transition-state theory on HSE06-D3(BJ)//r2SCAN+rVV10 predicts that the reaction SiH4(g) → SiH3* + H* (dissociative adsorption) at the two atoms of one dimer (bare Si and bare Si) on hydrogen-passivated (2×1) reconstruction of the silicon (001) surface, outside the reaction site (2.36 nm² surface cell) (remark: r2SCAN+rVV10 missed its lab check on barriers) has a log10 of the rate of crossing the barrier in s⁻¹ (from the gas at 1 Torr, per free site, 400 °C) of 3.8, a log10 of the rate of crossing the barrier in s⁻¹ (from the gas at 1 Torr, per free site, 600 °C) of 3.6, a log10 of the rate of crossing the barrier in s⁻¹ (from the gas at 1 Torr, per free site, 800 °C) of 3.6, a log10 of the rate of crossing the barrier in s⁻¹ (from the gas at 1 Torr, per free site, 1000 °C) of 3.6, a log10 of the rate constant of crossing the barrier in s⁻¹ (from the adsorbed state, 400 °C) of 10.4 and a log10 of the rate constant of crossing the barrier in s⁻¹ (from the adsorbed state, 600 °C) of 10.8. transition-state theory on rev-vdW-DF2//r2SCAN+rVV10 gives the reaction O-Si(nPr)Cl2* + H → O-SiCl2* + C3H8 (ligand's removal by a hydrogen atom; following O-H* + Si(nPr)Cl3 → O-Si(nPr)Cl2* + HCl; the grafted Si is bonded to one O of the surface) on hydroxylated (101) surface of α-cristobalite SiO2, 4.9 OH nm⁻², all single silanols (1.63 nm² surface cell) (remark: not checked against measurements) a log10 of the rate of crossing the barrier in s⁻¹ (from the gas at 1 Torr, per free site, 100 °C) of -6.4, a log10 of the rate of crossing the barrier in s⁻¹ (from the gas at 1 Torr, per free site, 200 °C) of -3.9, a log10 of the rate of crossing the barrier in s⁻¹ (from the gas at 1 Torr, per free site, 300 °C) of -2.2 and a log10 of the rate of crossing the barrier in s⁻¹ (from the gas at 1 Torr, per free site, 400 °C) of -1.1. transition-state theory on HSE06-D3(BJ)//r2SCAN+rVV10 gives the reaction GeH3SiH3(g) + H* → SiH3* + GeH4(g) (exchange with a surface group; the two bonds swap partners) at a surface Ge atom next to Ge on Si(001)-2×1 with H termination (2.36 nm² supercell) (remark: not checked against measurements) a log10 of the rate of crossing the barrier in s⁻¹ (from the gas at 1 Torr, per free site, 400 °C) of -10.7, a log10 of the rate of crossing the barrier in s⁻¹ (from the gas at 1 Torr, per free site, 600 °C) of -7.5, a log10 of the rate of crossing the barrier in s⁻¹ (from the gas at 1 Torr, per free site, 800 °C) of -5.5, a log10 of the rate of crossing the barrier in s⁻¹ (from the gas at 1 Torr, per free site, 1000 °C) of -4.1, a log10 of the rate constant of crossing the barrier in s⁻¹ (from the adsorbed state, 400 °C) of -3.2 and a log10 of the rate constant of crossing the barrier in s⁻¹ (from the adsorbed state, 600 °C) of 0.6. transition-state theory on ωB97M-V//r2SCAN+rVV10 gives the reaction Ge-H* + SiCl4 → Ge-SiCl3* + HCl (ligand exchange on a hydrogen-ended surface) on germanium (100)-(2×1) surface, dimer dangling bonds each saturated by one H (1.28 nm² surface cell) (remark: not checked against measurements) a log10 of the rate of crossing the barrier in s⁻¹ (from the gas at 1 Torr, per free site, 100 °C) of -20.0, a log10 of the rate of crossing the barrier in s⁻¹ (from the gas at 1 Torr, per free site, 200 °C) of -15.3, a log10 of the rate of crossing the barrier in s⁻¹ (from the gas at 1 Torr, per free site, 300 °C) of -12.1, a log10 of the rate of crossing the barrier in s⁻¹ (from the gas at 1 Torr, per free site, 400 °C) of -9.9, a log10 of the rate constant of crossing the barrier in s⁻¹ (from the adsorbed state, 100 °C) of -14.2 and a log10 of the rate constant of crossing the barrier in s⁻¹ (from the adsorbed state, 200 °C) of -8.4.